DFT (r2SCAN) gives Mn6Ta5TiC2 [#109] an E_f of -0.33 eV/atom.